{"compound": "Ge5SiN8", "space_group": "I-4", "system": "+1% biaxial strain in the (001) plane", "method": "HSE06@PBE", "theoretical direct gap E_g,dir [eV]": 3.518}
{"compound": "Mo4SSe3Te4", "space_group": "P3m1", "system": "+1.6% biaxial strain in the (0001) plane, other dimensions held", "method": "PBE+D3(BJ)", "total energy per atom referenced to zero strain [meV atom⁻¹]": 5.989, "average in-plane stress (σ_xx + σ_yy)/2 (tensile > 0) [GPa]": 2.954}